Calculated properties

Compound	Symmetry	System	Method	Remark	Result	observed
Zn4In3HgAl4	I4mm	-	HSE06	doubtful: it includes the strain energy of another functional's geometry	E_form 0.1 eV/atom	-
AlVO4	Cmcm	-	r2SCAN+D3(BJ)-ATM	-	average ε∞ 3.864; long-wavelength refractive index n∞ averaged over polarisation directions 1.966	-
TaPt	P4/nmm	-	r²SCAN	-	mean atomic volume 17 Å^3/atom	-
InGa3AsBi3	Amm2	ε_biax = -0.5% in the (001) plane	PBEsol	-	lowest optical phonon frequency at Γ (imaginary shown as negative) 25.85 1/cm	-
KCsLiVTe4	I-4	-	PBEsol	doubtful	average ε∞ 7.786; long-wavelength refractive index n∞ averaged over polarisation directions 2.790	-
beta-MoGe2	I4/mmm	-	PBEsol+DMFT	-	theoretical electronic band gap 0.0 eV	MoGe2 (phase not stated): band gap = 0 eV (metallic, no gap)
Cs2AgInCl6 double perovskite	-	-	PBEsol	-	highest Gamma-point phonon wavenumber of the calculated cell 275.6 1/cm	-
Ba2CaNbO6	C2/m	[100] axis strained by -4.5%, remaining dimensions unchanged	PBEsol	-	lowest optical phonon frequency at Γ (imaginary shown as negative) 15.03 1/cm	-